Relaxed structures from a DFT study of N on O's site near the interface of amorphous Al2O3 on amorphous InGaZn4O7

They can include metastable forms and reference structures, such as a clean host or a free molecule. Learned potentials proposed many of the starting structures, and made any amorphous part.

A periodic cell (Al52Ga11In11NO154Zn44, charge +5), relaxed in r2SCAN:
273
Lattice="11 0 0 0 11 0 0 0 25.5228" pbc="T T T"
O 2.221 0.29 0.008
Zn 3.629 4.332 0.039
Zn 0.578 1.297 0.095
O 5.621 3.954 0.133
Zn 2.447 6.803 0.123
Al 10.673 4.583 0.313
O 8.565 7.635 0.292
Zn 10.581 7.88 0.401
Zn 5.111 8.633 0.371
Ga 6.691 0.476 0.488
In 7.382 5.716 0.471
O 7.029 9.697 0.603
O 3.228 8.752 0.744
Zn 8.661 2.345 1.314
O 3.043 5.572 1.416
O 6.053 7.157 1.434
O 4.019 1.904 1.641
O 10.457 1.593 1.773
O 7.794 4.066 1.991
O 6.943 1.392 2.091
O 10.805 4.527 2.143
O 0.833 7.596 2.114
In 7.752 8.449 2.147
In 5.752 3.181 2.227
Zn 4.483 6.505 2.367
Zn 1.393 5.738 2.499
Zn 2.372 8.84 2.532
Zn 10.706 10.912 2.668
Ga 3.107 0.947 2.94
O 1.712 10.68 2.932
O 9.559 9.405 2.957
Zn 0.395 2.758 3.095
O 4.927 4.844 3.303
O 8.576 6.855 3.323
In 9.032 4.742 3.547
Zn 10.556 7.766 3.543
O 3.834 7.912 3.591
O 7.015 9.62 3.724
Zn 6.413 0.605 3.795
O 2.213 2.403 3.769
O 4.457 10.994 3.753
O 5.523 2.457 4.419
O 2.051 5.456 4.394
Zn 5.229 9.052 4.373
In 3.51 3.818 4.593
Ga 8.744 10.047 4.637
O 10.266 3.334 4.679
O 10.37 0.174 4.75
Zn 5.765 5.757 4.799
O 1.076 8.474 4.816
Zn 1.207 10.453 4.903
O 7.617 4.974 5.145
Zn 2.711 7.282 5.065
O 10.128 6.325 5.232
Ga 8.201 6.968 5.222
O 7.774 0.495 5.413
O 6.391 7.39 5.522
Zn 4.41 0.697 5.596
In 0.494 4.803 5.666
Zn 9.505 1.621 5.839
O 8.989 8.615 5.868
O 2.534 0.249 6.1
In 6.588 3.313 6.122
O 4.743 4.597 6.096
O 5.053 9.849 6.174
In 10.94 8.011 6.494
O 1.851 3.527 6.64
O 3.366 7.703 6.845
Zn 1.553 1.6 6.944
Zn 6.665 10.841 6.879
O 5.524 1.587 7.088
O 8.346 2.612 7.23
Zn 5.466 8.186 7.158
Zn 3.008 9.636 7.218
O 0.804 6.183 7.398
O 10.765 1.288 7.504
O 0.997 9.196 7.807
Zn 4.699 5.184 7.901
O 8.998 6.491 8.225
O 6.417 4.25 8.345
Zn 2.393 6.98 8.336
O 6.541 9.713 8.443
Zn 4.237 1.299 8.492
Zn 9.854 2.595 8.542
Ga 2.028 3.823 8.461
O 5.464 6.864 8.591
Zn 0.066 10.678 8.574
Zn 6.969 2.427 8.711
Zn 10.671 5.474 8.758
O 2.555 2.132 8.908
N 9.344 7.498 8.923
O 3.78 10.429 8.869
O 3.113 5.125 9.115
O 0.313 3.841 9.349
Zn 6.913 5.725 9.384
O 10.346 7.329 9.638
O 9.433 10.396 9.705
In 7.865 8.99 9.777
O 5.717 1.513 9.92
O 8.603 2.351 10.109
Zn 5.482 10.477 10.091
O 2.702 7.636 10.15
O 1.036 0.089 10.272
Zn 4.841 7.454 10.258
In 2.695 9.792 10.537
O 7.442 7.113 10.576
Ga 8.567 0.636 10.842
In 2.082 1.784 10.989
Zn 3.481 5.041 11.171
O 6.511 4.043 11.345
O 4.696 9.062 11.275
O 7.2 10.447 11.256
Ga 5.362 2.522 11.402
Ga 8.297 3.678 11.419
O 9.471 5.083 11.447
Zn 10.69 10.092 11.399
O 3.666 3.192 11.528
Zn 0.298 4.449 11.467
O 3.465 0.396 11.733
Ga 2.005 7.389 11.848
O 4.8 6.27 11.93
Zn 8.742 6.923 11.988
O 1.119 8.933 11.977
O 0.605 2.696 12.125
O 1.7 5.617 12.126
O 9.624 0.473 12.314
O 9.343 8.689 12.482
Zn 6.244 5.385 12.867
Zn 4.88 8.035 12.94
O 8.398 2.702 12.984
O 5.642 1.603 13.067
Zn 7.813 9.778 13.054
Ga 10.167 2.039 13.231
Al 4.124 0.477 13.344
O 7.937 6.203 13.663
O 2.819 7.481 13.654
Zn 10.893 8.583 13.658
Zn 4.289 3.192 14.139
Zn 9.558 5.305 14.054
Al 1.904 5.904 14.124
O 6.413 8.388 14.06
Ga 7.017 2.391 14.195
Zn 1.621 2.567 14.231
O 0.131 6.662 14.152
O 4.218 9.882 14.234
O 3.235 1.556 14.306
O 6.117 4.068 14.33
O 2.686 4.308 14.26
O 0.23 1.214 14.409
O 10.481 3.72 14.367
O 7.147 10.739 14.576
O 1.172 9.585 14.749
Al 2.785 8.882 14.858
Al 7.529 7.369 15.046
Al 5.77 9.786 15.272
Al 0.333 10.945 15.547
O 7.797 1.901 15.775
O 9.114 7.776 15.782
O 1.659 5.907 15.929
O 9.661 10.375 15.882
Al 8.104 0.187 15.989
O 4.244 5.658 15.972
Al 0.065 6.742 16.023
Al 10.75 3.731 16.123
Al 5.836 4.77 16.093
O 4.57 3.211 16.178
Al 2.912 4.364 16.184
O 6.697 6.384 16.186
O 1.462 3.165 16.266
O 5.301 0.108 16.546
O 10.016 5.378 16.479
O 3.136 8.362 16.475
O 6.52 8.897 16.636
O 7.359 4.15 16.972
O 0.319 8.196 17.038
Al 9.709 8.96 16.975
O 0.858 0.454 17.059
Al 4.813 1.743 17.138
O 9.819 2.847 17.25
Al 3.532 6.422 17.453
Al 1.574 1.908 17.568
Al 7.93 2.515 17.563
Al 8.552 5.299 17.569
O 7.734 0.05 17.724
Al 6.417 7.435 17.781
Al 1.928 8.64 17.791
O 3.258 1.483 17.935
O 3.021 4.697 17.93
Al 6.106 10.245 17.992
O 6.149 2.316 18.202
O 5.053 6.464 18.404
O 7.8 6.588 18.511
O 2.43 7.186 18.589
O 9.453 9.428 18.656
O 2.247 10.006 18.818
O 1.069 2.893 18.932
O 5.902 8.778 18.995
O 8.762 1.902 19.13
Al 10.189 3.045 19.138
O 9.184 4.562 19.099
O 5.114 0.12 19.325
Al 8.954 0.141 19.271
Al 3.348 0.308 19.265
Al 2.495 4.144 19.501
Al 5.744 3.074 19.732
O 1.121 5.266 20.047
O 3.934 3.072 20.084
O 6.469 4.67 20.052
Al 5.196 5.898 20.081
O 0.716 8.386 20.104
Al 9.989 8.501 20.057
O 10.683 0.232 20.249
Al 8.183 5.611 20.154
Al 1.998 6.941 20.303
O 9.3 7 20.45
Al 1.194 10.11 20.408
Al 5.004 8.633 20.533
O 3.562 5.559 20.61
O 7.755 10.751 20.554
O 2.451 0.4 20.789
Al 6.12 0.322 20.894
O 3.277 8.328 20.937
O 10.522 3.008 20.972
O 5.852 7.161 21.149
O 5.898 2.047 21.155
Al 0.565 4.35 21.42
Al 10.755 1.395 21.679
O 9.539 9.165 21.659
O 5.289 9.946 21.65
Al 4.232 2.592 21.829
O 2.18 3.748 22.042
O 8.397 5.52 22.009
O 1.81 6.616 22.114
Al 9.029 7.274 22.186
Al 8.4 10.43 22.241
O 0.967 10.03 22.35
O 9.246 1.066 22.521
Al 3.282 5.335 22.481
Al 2.358 0.286 22.581
Al 2.941 8.077 22.706
O 3.964 1.12 22.786
O 4.692 4.061 22.765
O 6.834 0.292 22.965
O 1.072 1.583 22.969
O 10.808 4.794 22.975
Al 5.953 7.242 23.031
O 7.641 7.901 23.024
O 4.189 6.849 23.127
O 7.566 3.348 23.345
Al 8.983 4.534 23.3
O 10.413 7.473 23.303
Al 10.62 9.294 23.372
Al 5.078 10.528 23.381
Al 7.902 1.63 23.507
O 3.268 9.822 23.488
Al 0.795 6.345 23.63
Al 1.658 3.259 23.769
Al 6.044 4.178 23.882
O 8.961 9.898 23.927
O 2.32 5.104 24.094
O 6.484 5.854 24.084
O 5.779 8.847 24.103
O 1.904 7.868 24.184
Al 7.725 8.819 24.587
O 3.056 2.727 24.732
Al 2.135 9.54 25.007
O 5.088 0.378 25.084
O 0.428 3.165 25.122
O 9.061 4.714 25.091
O 0.306 9.55 25.097
O 8.033 1.462 25.237
O 0.385 6.128 25.429
Al 3.657 1.325 25.511

A periodic cell (Al52Ga11In11NO154Zn44, charge +4, net moment 1 μB), relaxed in r2SCAN:
273
Lattice="11 0 0 0 11 0 0 0 25.5228" pbc="T T T"
O 2.211 0.308 0.002
Zn 3.629 4.362 0.034
Zn 0.57 1.313 0.117
O 5.613 3.959 0.12
Zn 2.408 6.837 0.147
Al 10.662 4.594 0.306
O 8.554 7.649 0.282
Zn 5.084 8.641 0.326
Zn 10.56 7.894 0.391
Ga 6.687 0.489 0.476
In 7.375 5.727 0.476
O 7.03 9.713 0.578
O 3.211 8.78 0.741
Zn 8.649 2.337 1.331
O 2.994 5.579 1.409
O 6.001 7.171 1.374
O 4.006 1.886 1.653
O 10.435 1.57 1.78
O 7.778 4.059 1.97
O 6.936 1.372 2.089
O 10.764 4.528 2.129
O 0.799 7.612 2.091
In 7.697 8.458 2.13
In 5.748 3.169 2.223
Zn 4.452 6.517 2.335
Zn 1.338 5.744 2.49
Zn 2.347 8.848 2.53
Zn 10.667 10.891 2.695
Ga 3.073 0.936 2.946
O 1.673 10.672 2.942
O 9.519 9.365 2.969
Zn 0.332 2.764 3.107
O 4.876 4.837 3.234
O 8.364 6.817 3.271
Zn 10.536 7.74 3.542
In 8.973 4.745 3.556
O 3.786 7.898 3.571
O 2.157 2.389 3.747
O 6.955 9.618 3.714
Zn 6.355 0.614 3.812
O 4.406 10.981 3.78
O 5.553 2.466 4.358
O 1.954 5.465 4.379
Zn 5.207 8.976 4.408
In 3.412 3.849 4.511
Ga 8.682 10.024 4.63
O 10.194 3.322 4.671
Zn 5.724 5.717 4.743
O 10.317 0.138 4.764
O 1.02 8.455 4.822
Zn 1.166 10.423 4.927
O 10.056 6.326 5.031
Zn 2.66 7.275 5.05
O 7.558 4.961 5.173
Ga 8.105 6.94 5.179
O 7.726 0.445 5.434
O 6.3 7.362 5.504
Zn 4.319 0.574 5.632
In 0.375 4.837 5.679
Zn 9.445 1.593 5.862
O 8.881 8.578 5.872
O 4.635 4.613 5.98
O 2.457 0.209 6.141
In 6.455 3.27 6.132
O 4.962 9.724 6.207
In 10.824 8.072 6.491
O 1.723 3.559 6.609
O 3.36 7.623 6.817
Zn 6.578 10.715 6.838
Zn 1.518 1.646 6.882
O 5.438 1.429 7.039
O 8.265 2.605 7.211
Zn 5.437 8.014 7.224
Zn 3.023 9.58 7.284
O 0.514 6.258 7.363
O 10.734 1.34 7.507
Zn 4.427 5.137 7.785
O 0.993 9.19 7.754
O 5.957 3.848 8.221
Zn 2.224 6.965 8.213
O 6.594 9.497 8.355
Zn 4.189 1.279 8.532
Zn 9.804 2.718 8.481
Ga 1.825 3.854 8.456
O 8.628 6.829 8.515
Zn 6.93 2.204 8.641
Zn 0.238 10.755 8.551
O 5.418 6.636 8.697
O 2.481 2.172 8.867
O 2.885 5.205 8.927
O 3.824 10.388 8.916
Zn 10.495 5.929 8.956
O 0.099 4.041 9.261
In 8.176 8.877 9.443
Zn 6.405 5.114 9.525
N 8.09 6.182 9.562
O 9.588 10.338 9.582
O 5.73 1.349 9.938
O 8.567 2.266 10.045
O 2.623 7.697 9.973
Zn 5.599 10.258 10.028
O 1.157 0.036 10.271
Zn 4.588 7.258 10.283
O 10.667 7.004 10.5
O 7.762 7.081 10.54
Ga 8.642 0.522 10.731
In 2.827 9.742 10.686
In 2.131 1.764 10.959
O 7.36 10.236 11.093
O 6.555 3.987 11.249
Ga 1.318 7.286 11.198
Zn 0.348 4.469 11.326
O 4.757 8.924 11.267
Ga 5.37 2.426 11.374
O 3.716 3.178 11.417
Ga 8.338 3.531 11.414
Zn 10.817 10.076 11.431
O 3.517 0.414 11.799
O 9.502 4.873 11.752
Zn 9.25 7 11.941
Zn 3.49 4.94 12.039
O 4.951 6.178 11.99
O 1.271 8.909 12.038
O 9.776 0.555 12.131
O 0.725 2.757 12.119
O 1.689 5.727 12.136
O 9.484 8.815 12.594
Zn 6.479 5.42 12.871
O 8.412 2.58 12.99
Zn 4.803 7.944 13.002
Zn 7.79 9.694 12.988
O 5.662 1.619 13.095
Ga 10.239 2.039 13.177
Al 4.134 0.524 13.416
O 8.083 6.308 13.589
Zn 0.079 8.686 13.699
Zn 9.653 5.243 13.845
O 3.014 7.528 13.836
O 6.459 8.411 14.045
Zn 1.643 2.67 14.148
O 2.809 4.453 14.111
Al 1.946 6.102 14.054
O 0.151 6.735 14.123
Ga 7.064 2.359 14.219
Zn 4.387 3.21 14.225
O 0.322 1.188 14.319
O 3.254 1.653 14.336
O 6.22 4.087 14.32
O 4.283 9.964 14.307
O 10.525 3.683 14.367
O 7.245 10.763 14.547
Al 2.91 8.895 14.947
O 1.31 9.638 14.852
Al 7.63 7.387 14.993
Al 5.857 9.822 15.243
Al 0.413 0.008 15.552
O 7.837 1.914 15.811
O 9.173 7.806 15.815
O 1.681 5.943 15.864
O 9.744 10.417 15.902
Al 8.172 0.202 15.991
O 4.318 5.715 15.972
Al 0.062 6.782 15.979
Al 10.798 3.789 16.107
Al 2.931 4.505 16.139
Al 5.906 4.817 16.085
O 1.538 3.251 16.193
O 4.663 3.271 16.195
O 6.79 6.423 16.159
O 5.385 0.173 16.53
O 10.074 5.409 16.496
O 3.237 8.367 16.581
O 6.537 8.938 16.64
O 7.408 4.188 16.98
O 0.374 8.206 17.044
Al 9.78 8.996 16.981
O 0.889 0.574 17.057
Al 4.887 1.789 17.143
O 9.881 2.891 17.238
Al 3.604 6.523 17.442
Al 1.656 2.008 17.515
Al 7.986 2.561 17.564
Al 8.604 5.343 17.554
O 7.787 0.044 17.727
Al 6.479 7.476 17.767
Al 1.956 8.645 17.826
O 3.315 1.529 17.911
O 3.055 4.776 17.895
Al 6.142 10.271 17.974
O 6.21 2.347 18.224
O 5.115 6.509 18.402
O 7.846 6.618 18.512
O 2.476 7.203 18.621
O 9.505 9.448 18.662
O 2.248 10.049 18.805
O 1.129 2.966 18.889
O 5.955 8.815 19.003
O 8.821 1.923 19.107
Al 10.244 3.074 19.105
O 9.22 4.583 19.091
Al 3.361 0.347 19.239
O 5.127 0.147 19.3
Al 8.983 0.161 19.257
Al 2.531 4.207 19.458
Al 5.77 3.113 19.736
O 3.957 3.122 20.059
O 6.5 4.705 20.056
O 1.155 5.295 20.053
Al 8.22 5.63 20.14
Al 5.23 5.936 20.077
O 0.75 8.414 20.11
Al 10.023 8.519 20.06
O 10.704 0.253 20.25
Al 2.031 6.965 20.317
Al 1.214 10.146 20.399
O 9.342 7.015 20.452
Al 5.033 8.668 20.527
O 7.776 10.795 20.547
O 3.596 5.594 20.61
O 2.474 0.433 20.777
Al 6.132 0.357 20.863
O 10.574 3.018 20.939
O 3.306 8.359 20.947
O 5.894 2.074 21.152
O 5.872 7.196 21.153
Al 0.606 4.356 21.409
O 5.303 9.991 21.634
Al 10.771 1.416 21.671
O 9.548 9.188 21.653
Al 4.213 2.629 21.813
O 2.219 3.754 22.044
O 8.415 5.54 21.998
O 1.836 6.636 22.117
Al 9.043 7.29 22.181
Al 8.411 10.462 22.231
O 0.978 10.061 22.345
O 9.262 1.097 22.519
Al 3.304 5.355 22.483
Al 2.369 0.314 22.573
Al 2.965 8.099 22.711
O 3.968 1.154 22.781
O 4.705 4.083 22.759
O 6.85 0.318 22.966
O 1.083 1.609 22.959
O 10.828 4.797 22.959
Al 5.969 7.257 23.027
O 7.658 7.911 23.024
O 4.206 6.866 23.133
O 7.577 3.367 23.333
Al 8.993 4.553 23.291
O 10.431 7.49 23.29
Al 10.628 9.314 23.36
Al 5.088 10.566 23.365
Al 7.915 1.653 23.507
O 3.277 9.848 23.484
Al 0.809 6.358 23.623
Al 1.663 3.275 23.772
Al 6.052 4.19 23.878
O 8.968 9.918 23.916
O 2.324 5.12 24.088
O 6.497 5.865 24.076
O 5.785 8.874 24.076
O 1.915 7.888 24.179
Al 7.731 8.839 24.577
O 3.053 2.746 24.744
Al 2.129 9.563 24.997
O 5.084 0.399 25.074
O 0.422 3.175 25.12
O 9.059 4.74 25.076
O 0.303 9.561 25.087
O 8.033 1.482 25.235
O 0.376 6.139 25.414
Al 3.651 1.338 25.515

A periodic cell (Al52Ga11In11NO154Zn44, charge +5), relaxed in r2SCAN:
273
Lattice="11 0 0 0 11 0 0 0 25.5228" pbc="T T T"
O 2.225 0.3 0.019
Zn 3.644 4.352 0.027
Zn 0.578 1.299 0.107
O 5.625 3.953 0.112
Zn 2.438 6.821 0.126
Al 10.672 4.588 0.303
O 8.568 7.647 0.282
Zn 5.1 8.644 0.324
Zn 10.575 7.891 0.379
Ga 6.699 0.484 0.47
In 7.387 5.726 0.465
O 7.041 9.709 0.582
O 3.227 8.769 0.738
Zn 8.668 2.33 1.32
O 3.011 5.571 1.407
O 6.021 7.171 1.371
O 4.018 1.886 1.653
O 10.448 1.56 1.783
O 7.792 4.048 1.962
O 6.95 1.366 2.087
O 10.778 4.522 2.131
O 0.818 7.612 2.091
In 7.714 8.455 2.128
In 5.766 3.16 2.201
Zn 4.47 6.515 2.317
Zn 1.352 5.743 2.475
Zn 2.369 8.839 2.521
Zn 10.681 10.882 2.693
Ga 3.088 0.927 2.936
O 1.69 10.662 2.942
O 9.536 9.355 2.986
Zn 0.349 2.759 3.099
O 4.909 4.83 3.212
O 8.367 6.807 3.271
In 8.986 4.737 3.541
Zn 10.566 7.739 3.538
O 3.812 7.89 3.57
O 6.974 9.609 3.725
Zn 6.375 0.605 3.799
O 2.17 2.374 3.759
O 4.423 10.968 3.774
O 5.542 2.45 4.372
O 1.974 5.461 4.374
Zn 5.214 8.99 4.397
In 3.442 3.847 4.471
Ga 8.701 10.021 4.637
O 10.211 3.321 4.672
Zn 5.759 5.72 4.708
O 10.341 0.127 4.779
O 1.062 8.455 4.832
Zn 1.201 10.427 4.915
O 10.079 6.346 5.027
Zn 2.691 7.263 5.043
O 7.583 4.954 5.169
Ga 8.126 6.939 5.167
O 7.746 0.446 5.438
O 6.322 7.35 5.518
Zn 4.353 0.607 5.613
In 0.387 4.844 5.664
Zn 9.458 1.6 5.853
O 4.66 4.62 5.948
O 8.884 8.578 5.9
O 2.49 0.223 6.138
In 6.469 3.279 6.127
O 4.973 9.73 6.212
In 10.841 8.098 6.476
O 1.729 3.58 6.616
Zn 1.522 1.671 6.813
O 3.398 7.605 6.826
Zn 6.596 10.707 6.832
O 5.475 1.423 7.055
O 8.276 2.615 7.219
Zn 5.459 8.009 7.21
Zn 3.059 9.591 7.263
O 0.474 6.272 7.379
O 10.761 1.357 7.498
Zn 4.436 5.193 7.719
O 1.022 9.191 7.76
O 5.949 3.871 8.229
Zn 2.204 6.996 8.194
O 6.627 9.447 8.346
Zn 4.202 1.275 8.522
Zn 9.817 2.72 8.475
Ga 1.873 3.849 8.457
Zn 0.289 10.782 8.534
Zn 6.924 2.225 8.634
O 8.472 6.711 8.619
O 5.443 6.626 8.746
O 2.509 2.169 8.868
O 2.906 5.236 8.891
O 3.842 10.378 8.921
Zn 10.612 5.889 9.022
O 0.144 4.019 9.29
In 8.232 8.974 9.469
N 7.843 6.276 9.604
O 9.62 10.426 9.587
Zn 6.121 5.013 9.703
O 5.747 1.342 9.942
O 2.573 7.713 9.971
Zn 5.596 10.249 10.016
O 8.571 2.306 10.054
O 1.168 0.057 10.279
Zn 4.514 7.275 10.272
O 10.57 7.122 10.437
O 7.658 7.14 10.531
Ga 8.629 0.576 10.748
In 2.822 9.759 10.691
In 2.141 1.783 10.954
O 7.365 10.255 11.077
Ga 1.247 7.318 11.179
O 6.513 3.949 11.316
O 4.743 8.922 11.265
Ga 5.333 2.361 11.404
O 3.714 3.195 11.39
Ga 8.312 3.554 11.425
Zn 0.322 4.43 11.373
Zn 10.819 10.134 11.441
O 9.463 4.934 11.663
O 3.546 0.436 11.793
O 4.939 6.159 11.953
Zn 9.281 6.986 12.018
O 1.241 8.931 12.034
O 0.708 2.727 12.128
Zn 3.452 4.937 12.073
O 1.629 5.747 12.094
O 9.729 0.554 12.174
O 9.455 8.819 12.567
Zn 6.427 5.42 12.924
O 8.409 2.628 13.009
Zn 4.781 7.938 12.998
Zn 7.773 9.707 12.991
O 5.664 1.591 13.117
Ga 10.218 2.04 13.206
Al 4.128 0.514 13.43
O 8.056 6.313 13.595
Zn 0.049 8.717 13.701
O 2.985 7.521 13.817
Zn 9.576 5.231 13.94
Al 1.896 6.107 14.03
O 6.436 8.41 14.029
Zn 1.634 2.659 14.149
O 2.786 4.464 14.063
O 0.104 6.754 14.088
Ga 7.052 2.359 14.232
O 0.308 1.188 14.335
O 3.245 1.655 14.328
Zn 4.367 3.213 14.26
O 6.199 4.08 14.337
O 4.265 9.953 14.312
O 10.527 3.697 14.354
O 7.236 10.757 14.548
O 1.298 9.64 14.848
Al 2.891 8.881 14.947
Al 7.596 7.412 15.016
Al 5.843 9.821 15.25
Al 0.403 0.005 15.566
O 7.844 1.908 15.809
O 1.617 5.917 15.824
O 9.167 7.807 15.804
O 9.736 10.407 15.896
Al 8.165 0.194 15.994
O 4.288 5.71 15.962
Al 0.017 6.797 15.956
Al 10.805 3.795 16.104
Al 2.89 4.526 16.141
Al 5.883 4.809 16.11
O 1.54 3.243 16.181
O 4.663 3.265 16.213
O 6.761 6.415 16.152
O 10.032 5.408 16.447
O 5.384 0.161 16.533
O 3.219 8.345 16.575
O 6.561 8.923 16.621
O 7.4 4.182 16.979
O 0.362 8.198 17.037
Al 9.769 8.994 16.987
O 0.877 0.575 17.067
Al 4.89 1.78 17.16
O 9.882 2.903 17.231
Al 1.659 2.003 17.519
Al 3.614 6.523 17.455
Al 7.989 2.558 17.566
Al 8.6 5.328 17.557
O 7.786 0.037 17.727
Al 6.48 7.467 17.769
Al 1.943 8.634 17.835
O 3.315 1.519 17.911
O 3.03 4.787 17.888
Al 6.146 10.268 17.981
O 6.219 2.34 18.229
O 5.128 6.476 18.395
O 7.855 6.618 18.499
O 2.485 7.2 18.627
O 9.504 9.447 18.664
O 2.251 10.044 18.799
O 1.132 2.97 18.881
O 5.934 8.801 18.985
O 8.832 1.919 19.099
Al 10.252 3.073 19.107
O 9.228 4.582 19.087
Al 3.365 0.337 19.24
O 5.134 0.144 19.3
Al 8.991 0.16 19.263
Al 2.535 4.21 19.461
Al 5.779 3.111 19.741
O 3.964 3.126 20.05
O 6.513 4.702 20.057
O 1.158 5.293 20.056
Al 8.228 5.626 20.145
Al 5.238 5.927 20.083
O 0.753 8.41 20.095
Al 10.025 8.518 20.061
O 10.708 0.249 20.249
Al 2.034 6.962 20.322
O 9.339 7.016 20.449
Al 1.218 10.141 20.398
Al 5.029 8.665 20.526
O 7.779 10.789 20.544
O 3.6 5.593 20.608
O 2.477 0.43 20.774
Al 6.138 0.357 20.872
O 10.582 3.014 20.938
O 3.304 8.358 20.946
O 5.876 7.196 21.148
O 5.896 2.073 21.154
Al 0.614 4.35 21.412
O 5.305 9.987 21.632
Al 10.777 1.411 21.671
O 9.558 9.185 21.654
Al 4.209 2.63 21.81
O 2.23 3.746 22.043
O 8.43 5.534 21.999
O 1.841 6.632 22.119
Al 9.051 7.286 22.182
Al 8.418 10.456 22.23
O 0.987 10.053 22.34
O 9.267 1.092 22.514
Al 3.312 5.355 22.483
Al 2.376 0.308 22.57
Al 2.967 8.1 22.711
O 3.972 1.151 22.778
O 4.712 4.084 22.753
O 6.854 0.315 22.959
O 1.089 1.601 22.962
O 10.841 4.788 22.964
Al 5.975 7.258 23.026
O 7.665 7.908 23.022
O 4.211 6.868 23.132
O 7.587 3.364 23.329
Al 9.005 4.545 23.29
O 10.437 7.487 23.294
Al 10.636 9.312 23.358
Al 5.093 10.563 23.364
Al 7.921 1.649 23.501
O 3.283 9.847 23.486
Al 0.815 6.354 23.624
Al 1.669 3.269 23.773
Al 6.062 4.188 23.868
O 8.976 9.917 23.915
O 2.335 5.116 24.089
O 6.502 5.863 24.072
O 5.796 8.875 24.074
O 1.919 7.886 24.18
Al 7.741 8.836 24.575
O 3.06 2.739 24.742
Al 2.139 9.559 25
O 5.094 0.395 25.074
O 0.43 3.166 25.124
O 9.07 4.735 25.075
O 0.313 9.565 25.085
O 8.042 1.478 25.23
O 0.39 6.133 25.419
Al 3.66 1.333 25.513
